DFT results

splitting of CH2CH* into co-products CH2* and CH* on the (0001) face of ruthenium | optB88-vdW//rev-vdW-DF2 (remark: the same calculation in rev-vdW-DF2 missed its lab check) | forward activation barrier from the adsorbed reactant: 0.98 eV
the reaction SiHN(CH3)2* → N(CH3)2* + SiH* on Mo(321) | r²SCAN+rVV10//rev-vdW-DF2 (remark: the same calculation in rev-vdW-DF2 missed its lab check; further bonds break past the saddle) | forward activation barrier from the adsorbed reactant: 0.36 eV
C–C scission C2(a) → 2 C(a) on the Rh(111) slab | optB88-vdW//rev-vdW-DF2 (remark: the same calculation in rev-vdW-DF2 missed its lab check) | forward activation barrier from the adsorbed reactant: 1.02 eV
SiClF3(a) → SiClF2(a) + F(a) on the Si-terminated (111) face of TiSi2, Strukturbericht C54 | RPBE//rev-vdW-DF2 (remark: DFT didn't follow the whole path; the reactant is unbound in this method, so this means little) | forward activation barrier from the adsorbed reactant: 1.08 eV
COH* → OH* + C* on Ir(211) | rev-vdW-DF2 (remark: this method missed its lab check) | forward activation barrier from the adsorbed reactant: 1.30 eV